Within HSE06 ΔSCF on r2SCAN+rVV10 geometries, a surface Al atom (bonded to 3 O, and to Cl of the adsorbate; 0.4 Å above the adsorbate-free surface's top heavy atom; Al-O 1.71 to 1.81 Å, Al-adsorbate Cl 2.23 Å) beside intact adsorbed SnCl4 on bare alpha-Al2O3 (0001) (areal coverage of 0.73 per square nanometer) (remark: its lab check passed, but had no case like this; partly dissociated, with a bond stretched by over 18%; its calibration, in a metal, may not carry over; at best metastable, as a reacted form is lower) is found to have an EB(Al 2p3/2) (adsorbate-free surface E_vac = 0, calibrated to one experimental line) of 78.78 eV.
Within HSE06 ΔSCF on r2SCAN+rVV10 geometries, an Al atom (in C2H5Al; bonded to C, and to 3 O of the surface) of the adsorbed product of the step O-H* + O-AlEt2* → (O)2AlEt* + C2H6 (earlier: AlEt3 monomer binds at O-H and loses Et as C2H6) on amorphous Ta2O5 with 4.7 OH per nm² (coverage 0.79 per nm²) (remark: its lab check passed, but had no case like this; one small patch, and a learned potential made the glass; the surface is metastable, as it has a lower form; its calibration, in a metal, may not carry over; the product may have lower forms) is found to have an EB(Al 2p3/2) (adsorbate-free surface E_vac = 0, calibrated to one experimental line) of 78.39 eV.
A surface Al atom (bonded to H and 8 Al; 0.3 Å above the adsorbate-free surface's top heavy atom) beside the adsorbed product of the step SiH4 → SiH3* + H* on clean Al(111) (areal coverage of 0.91 per square nanometer) was studied in r2SCAN ΔSCF on r2SCAN+rVV10 geometries (remark: its lab check passed, but had no case like this; the product may have lower forms), where its Al 2p3/2 binding energy (referenced to the Fermi level, calibrated to one measured line) equals 72.43 eV, its Al 2p3/2 binding energy shift relative to the substrate peak equals -0.22 eV, its initial-state contribution to the Al 2p3/2 core-level shift relative to the substrate peak equals -0.31 eV and its core-hole screening contribution to the Al 2p3/2 BE shift relative to the substrate signal equals 0.09 eV.
Within r2SCAN ΔSCF on r2SCAN+rVV10 geometries, a surface Al atom (bonded to F and 3 N; 1.7 Å below the adsorbate-free surface's top heavy atom) beside intact adsorbed AlMe2Cl on AlN(0001), with three F for every four top Al atoms (coverage 1.00 per nm²) (remark: its lab check passed, but had no case like this; the slab has an unscreened polarization field; the slab's own field lowers the top's lines by roughly 0.55 eV against the substrate's; its calibration, in a metal, may not carry over; at best metastable, as a reacted form is lower; a bond of the surface opens) is found to have an EB(Al 2p3/2) (adsorbate-free surface E_vac = 0, calibrated to one experimental line) of 79.81 eV.
An Al atom (in CH3AlClO3; bonded to C and Cl, and to 2 O of the surface) of the adsorbed product of the step O-AlMeCl* + O3 → O-AlCl(CH2-OOOH)* (earlier: AlMe2Cl monomer binds at O-H and loses Me as CH4) on (101)-oriented α-cristobalite SiO2 with a single-silanol surface concentration of 4.9 × 10¹⁴ cm⁻² (areal coverage of 0.61 per square nanometer) was studied in r2SCAN ΔSCF on r2SCAN+rVV10 geometries (remark: its lab check passed, but had no case like this; its calibration, in a metal, may not carry over; the product may have lower forms), where its EB(Al 2p3/2) (adsorbate-free surface E_vac = 0, calibrated to one experimental line) equals 80.23 eV.
Within RPBE ΔSCF on r2SCAN+rVV10 geometries, a surface Al atom (bonded to 6 Ru and 4 Al, and to 2 C of the adsorbate; 0.2 Å below the adsorbate-free surface's top heavy atom) beside intact adsorbed (benzene)(1,3-cyclohexadiene)ruthenium on bare RuAl(110) surface (areal coverage of 1.00 per square nanometer) (remark: its lab check passed, but had no case like this; partly dissociated, with a bond stretched by over 18%; its calibration, in a metal, may not carry over; at best metastable, as a reacted form is lower) is found to have an Al 2p3/2 binding energy (referenced to the Fermi level, calibrated to one measured line) of 72.11 eV.
Within r2SCAN ΔSCF on r2SCAN+rVV10 geometries, an Al atom (in C4H10AlO; bonded to O and C, and to 2 O of the surface) of the adsorbed product of the step O-H* + AlMe2(OiPr) → O-AlMe(OiPr)* + CH4 on hydroxylated w-ZnO(0001) with a bridging OH coverage of 5.6 nm⁻² (areal coverage of 0.92 per square nanometer) (remark: its lab check passed, but had no case like this; the slab has an unscreened polarization field; the slab's own field lowers the top's lines by roughly 0.2 eV against the substrate's; its calibration, in a metal, may not carry over; the product may have lower forms) is found to have an EB(Al 2p3/2) (adsorbate-free surface E_vac = 0, calibrated to one experimental line) of 76.14 eV.
Within RPBE ΔSCF on r2SCAN+rVV10 geometries, an Al atom (in CH3Al; bonded to C, and to 3 Co of the surface) of reacted AlHMe2 (split into CH3Al (on Co), H (on Co) and CH3 (on Co)) on clean Co(0001) (areal coverage of 1.19 per square nanometer) (remark: its lab check passed, but had no case like this; its calibration, in a metal, may not carry over; other products may be lower) is found to have an Al 2p3/2 binding energy (referenced to the Fermi level, calibrated to one measured line) of 72.50 eV.